Compound; Symmetry; System; Functional; Remark; Result
cubic ZrRhCuSn; F-43m, no. 216; -; DFT-HSE06; -; lowest zone-centre optic mode frequency (negative when imaginary) 104.4 cm-1
trigonal Rh2In2Sn; P-3m1, no. 164; -3% biaxial strain in the (0001) plane; BLYP; doubtful; strain energy E_s 9.753 meV/atom